{"compound": "zinc-blende GeSi", "system": "Sn incorporated on the Ge sublattice, ordered approximant, zero net defect charge", "method": "PBEsol", "on-site force constant of Sn (in any direction) [eV/Å²]": 11.7}
{"compound": "gas-phase reaction TaI5 + NH3 → TaI4(NH2) + HI", "method": "transition-state theory on ωB97M(2)//ωB97M-V", "remark": "not checked against measurements; the barrier from the reactants' complex may be much higher", "log10 of the rate per molecule in s⁻¹ under 100 Pa of the co-reactant (200 °C)": -1.8, "log10 of the rate per molecule in s⁻¹ under 100 Pa of the co-reactant (300 °C)": -1.1, "log10 of the rate per molecule in s⁻¹ under 100 Pa of the co-reactant (400 °C)": -0.6}